Calculated properties

Crystal; Symmetry; System; Method; Remark; Result; experimental value
PdPt5GeSi5; P4mm; -; r²SCAN; -; "lattice constant a 3.448 Å; lattice constant c 14.87 Å"; -
InI; -; (001)-oriented slab, around 12 angstroms thick, outermost indium swapped out for thallium; RPBE+D3; -; ionization potential 4.7 eV; -
face-centered cubic Pd(001) surface; -; 5.9 Å slab; r²SCAN; -; density of states within about 0.2 eV of the Fermi level 2.126 states/eV per atom; -
NiCuIn(11-20) surface; P3m1, No. 156; 8.4 Å slab; LDA; -; surface energy 1.3 J/m²; -
K2TaNbO6; Fm-3m; -; GGA-PBEsol; -; bulk modulus 197 GPa; -
MgZnCd4O6; C2, No. 5; -; revPBE+D3(BJ); doubtful: it includes the strain energy of another functional's geometry; energy of formation -1.3 eV per atom; -
L12 Ag3Au; Pm-3m; (111) surface, 9.6 Å film; PW91; doubtful; density of states within about 0.2 eV of the Fermi level 0.236 states/eV per atom; -
chalcopyrite ZnSnAs2; I-42d; (110) surface, 4.1 Å film; SCAN; -; ionization potential 5.3 eV; -
corundum-type Ti2O3(0001) surface; -; 4.6 Å slab; GGA-PBEsol; -; surface energy 1.3 J/m²; -
TaNbN2; Imm2; C substituting for N (next to 4 Nb and 2 Ta), 1 in 16; r²SCAN; -; substitution energy 1.8 eV; -
SiO2; P3121, No. 152; neutral hydrogen interstitial defect, 27 atoms/cell; LDA; -; largest shift of a host atom 0.667 Å; -
InN(110) surface; F-43m, No. 216; 7.1 Å slab; GGA-PBE; -; electron affinity 4.6 eV; InN (P63mc): electron affinity = 5.8 eV